Computed values

crystal, functional, CO binding energy [kJ mol⁻¹], CO2 binding energy [kJ mol⁻¹], volumetric mass density [g/cm3], pore limiting diameter [Å]
Ag on B in LAU-type silica with 4 Ge, r²SCAN-D4, 27.7, 45.2, 2.79, 2.6